| formula | case | theory | remark | initial-state In 1s core-level shift (CLS) from the mean In binding energy in the defect-free film [eV] | initial-state In 1s core-level shift (CLS) from the same atom's binding energy in the pristine structure [eV] |
|---|---|---|---|---|---|
| amorphous indium gallium oxide with an atomic In:Ga ratio of 1:1 | In atom (bonded to 6 O; 3.98 Å from the defect) at an O vacancy holding two H (charge +2; as one H on metal and a hydroxyl; the missing O was bonded to 3 Ga; nearest metals Ga at 1.9 Å, Ga at 2.0 Å, Ga at 2.4 Å, In at 3.3 Å and Ga at 3.3 Å) | r2SCAN | not checked against measurements; a learned potential made the glass; without the cell's charged background, about 0.2 eV higher per unit of positive charge; with the core hole its sign may differ | -0.10 | 0.18 |
| amorphous In-Ga-Zn oxide (In:Ga:Zn = 3:2:1) | In atom (bonded to 6 O; 3.33 Å from the defect) at an O vacancy holding one H (charge -1; as H on metal; the missing O was bonded to 2 In and 2 Ga; nearest metals Ga at 1.6 Å, Ga at 1.7 Å, In at 2.5 Å, In at 2.9 Å and In at 3.5 Å) | r2SCAN | not checked against measurements; a learned potential made the glass; metals trap two of the electrons, and in HSE06 such forms are almost never as stable as charge +1; includes a lasting rearrangement of the glass; without the cell's charged background, about 0.2 eV higher per unit of positive charge; with the core hole its sign may differ | -0.37 | 0.45 |
| amorphous indium gallium oxide with an atomic In:Ga ratio of 2:1 | In atom (with a share of the trapped electrons; neighbours O at 2.07, 2.16, 2.33 and 2.63 Å; nearest metal In at 2.94 Å; 2.13 Å from the defect) at interstitial H (charge -1; as a hydroxyl; nearest metals In at 2.1 Å, In at 2.4 Å, In at 2.4 Å, In at 2.7 Å and In at 2.8 Å) | r2SCAN | not checked against measurements; a learned potential made the glass; the structure isn't a minimum in HSE06; it may ionize in a larger cell; metals trap two of the electrons, and in HSE06 such forms are almost never as stable as charge +1; without the cell's charged background, about 0.2 eV higher per unit of positive charge; with the core hole its sign may differ | 0.16 | 0.25 |
| amorphous In2O3 | In atom (with a share of the trapped electrons; neighbours O at 2.09, 2.14, 2.14 and 2.28 Å; nearest metal In at 3.08 Å; 1.81 Å from the defect) at an O vacancy with one H 3.8 Å away (charge -1; as H on metal; the missing O was bonded to 3 In; the metals nearest to the vacant site are In at 1.8 Å, In at 1.9 Å, In at 2.2 Å, In at 3.5 Å and In at 3.5 Å) | r2SCAN | not checked against measurements; a learned potential made the glass; it may ionize in a larger cell; metals trap two of the electrons, and in HSE06 such forms are almost never as stable as charge +1; without the cell's charged background, about 0.2 eV higher per unit of positive charge; with the core hole its sign may differ | 0.43 | 0.77 |
| amorphous indium zinc oxide with an atomic In:Zn ratio of 2:1 | In atom (bonded to 6 O; 3.43 Å from the defect) at an O vacancy holding one H (charge +1; as H on metal; the missing O was bonded to 4 In; nearest metals In at 2.1 Å, In at 2.2 Å, In at 2.4 Å, In at 2.8 Å and Zn at 3.7 Å) | r2SCAN | not checked against measurements; a learned potential made the glass; the structure isn't a minimum in HSE06; without the cell's charged background, about 0.2 eV higher per unit of positive charge; with the core hole its sign may differ | 0.46 | 0.10 |
| a-InGaZnO4 | In atom (bonded to 5 O; 3.04 Å from the defect) at an O vacancy with one H 2.3 Å away (charge +1; as H on metal; the missing O was bonded to 1 In, 1 Ga and 2 Zn; the metals nearest to the vacant site are Ga at 2.0 Å, Zn at 2.2 Å, Zn at 2.4 Å, In at 3.0 Å and Ga at 3.1 Å) | r2SCAN | not checked against measurements; a learned potential made the glass; without the cell's charged background, about 0.2 eV higher per unit of positive charge; with the core hole its sign may differ | -0.08 | 0.26 |
| amorphous indium zinc oxide with an atomic In:Zn ratio of 1:2 | In atom (bonded to 4 O; to 5 O without the defect; 3.43 Å from the defect) at interstitial H (charge +1; as a hydroxyl; nearest metals Zn at 2.2 Å, In at 2.5 Å, In at 2.7 Å, Zn at 2.8 Å and Zn at 2.9 Å) | r2SCAN | not checked against measurements; a learned potential made the glass; without the cell's charged background, about 0.2 eV higher per unit of positive charge; with the core hole its sign may differ | 0.20 | 0.19 |
| amorphous In-Zn oxide (In:Zn = 5:1) | In atom (bonded to 6 O; to 5 O without the defect; 2.87 Å from the defect) at an O vacancy holding one H (charge +1; as H on metal; the missing O was bonded to 4 In; nearest metals In at 2.0 Å, In at 2.3 Å, In at 2.5 Å, In at 2.9 Å and Zn at 3.4 Å) | r2SCAN | not checked against measurements; a learned potential made the glass; without the cell's charged background, about 0.2 eV higher per unit of positive charge; with the core hole its sign may differ | 0.47 | 0.19 |
| In-Ga-Zn oxide (amorphous, 2:1:1 metal atomic ratio) | In atom (bonded to 5 O; 3.45 Å from the defect) at an O vacancy holding two H (charge 0; as two H on metals; the missing O was bonded to 3 In; nearest metals In at 1.9 Å, In at 2.1 Å, In at 2.3 Å, In at 3.1 Å and Ga at 3.4 Å) | r2SCAN | not checked against measurements; a learned potential made the glass; with the core hole its sign may differ | -0.22 | 0.21 |
| In-Ga-Zn oxide (amorphous, 1:3:2 metal atomic ratio) | In atom (with a share of the trapped electrons; neighbours O at 2.19, 2.26, 2.28, 2.33 and 2.39 Å; nearest metal Zn at 2.76 Å; 1.8 Å from the defect) at an O vacancy (charge 0; the missing O was bonded to 1 In and 2 Zn; nearest metals Zn at 1.8 Å, In at 1.8 Å, Zn at 1.8 Å, In at 3.4 Å and In at 3.4 Å) | r2SCAN | not checked against measurements; a learned potential made the glass; with the core hole its sign may differ | 0.23 | 0.49 |
| In-Ga-Zn oxide (amorphous, 1:2:1 metal atomic ratio) | In atom (bonded to 6 O; 3.01 Å from the defect) at interstitial H (charge +1; as a hydroxyl; nearest metals Ga at 2.5 Å, Ga at 2.5 Å, Zn at 2.9 Å, In at 3.0 Å and In at 4.0 Å) | r2SCAN | not checked against measurements; a learned potential made the glass; includes a lasting rearrangement of the glass; without the cell's charged background, about 0.2 eV higher per unit of positive charge; with the core hole its sign may differ | 0.13 | 0.10 |
| amorphous indium gallium oxide with an atomic In:Ga ratio of 1:2 | In atom (bonded to 5 O and 1 H; to 5 O without the defect; 1.94 Å from the defect) at an O vacancy holding one H (charge -1; as H on metal; the missing O was bonded to 2 Ga; nearest metals Ga at 1.4 Å, Ga at 1.7 Å, Ga at 2.6 Å, In at 2.9 Å and In at 3.5 Å) | r2SCAN | not checked against measurements; a learned potential made the glass; metals trap two of the electrons, and in HSE06 such forms are almost never as stable as charge +1; without the cell's charged background, about 0.2 eV higher per unit of positive charge; with the core hole its sign may differ | 0.05 | -0.37 |
| amorphous In-Ga oxide (In:Ga = 1:5) | In atom (bonded to 6 O; 2.43 Å from the defect) at an O vacancy holding two H (charge +2; as one H on metal and a hydroxyl; the missing O was bonded to 3 Ga; nearest metals Ga at 1.9 Å, Ga at 2.2 Å, Ga at 2.3 Å, In at 3.5 Å and Ga at 3.7 Å) | r2SCAN | not checked against measurements; a learned potential made the glass; without the cell's charged background, about 0.2 eV higher per unit of positive charge; with the core hole its sign may differ | 0.34 | 0.28 |
| In-Ga-Zn oxide (amorphous, 1:3:6 metal atomic ratio) | In atom (neighbours O at 2.10, 2.11, 2.15 and 2.19 Å; H at 1.90 Å; nearest metal Zn at 3.22 Å; 1.9 Å from the defect) at an O vacancy holding two H (charge +2; as one H on metal and a hydroxyl; the missing O was bonded to 3 In and 1 Zn; nearest metals In at 2.2 Å, In at 2.4 Å, Zn at 2.5 Å, In at 3.1 Å and In at 3.2 Å) | r2SCAN | not checked against measurements; a learned potential made the glass; without the cell's charged background, about 0.2 eV higher per unit of positive charge; with the core hole its sign may differ | 0.51 | 0.23 |
| In-Ga-Zn oxide (amorphous, 2:1:2 metal atomic ratio) | In atom (neighbours O at 2.03, 2.12, 2.27, 2.34 and 2.53 Å; H at 1.80 Å; nearest metal Ga at 3.08 Å; 1.8 Å from the defect) at an O vacancy with one H 3.5 Å away (charge -1; as H on metal; the missing O was bonded to 2 In and 1 Zn; the metals nearest to the vacant site are In at 1.6 Å, Zn at 1.7 Å, Zn at 1.8 Å, In at 3.6 Å and Zn at 4.0 Å) | r2SCAN | not checked against measurements; a learned potential made the glass; metals trap two of the electrons, and in HSE06 such forms are almost never as stable as charge +1; without the cell's charged background, about 0.2 eV higher per unit of positive charge; with the core hole its sign may differ | 0.29 | 0.15 |
| amorphous In-Ga-Zn oxide (In:Ga:Zn = 3:1:2) | In atom (bonded to 6 O; to 5 O without the defect; 3.99 Å from the defect) at an O vacancy holding two H (charge 0; as two H on metals; the missing O was bonded to 4 In; nearest metals In at 2.1 Å, In at 2.2 Å, In at 2.5 Å, In at 2.5 Å and Ga at 3.6 Å) | r2SCAN | not checked against measurements; a learned potential made the glass; with the core hole its sign may differ | 0.14 | -0.06 |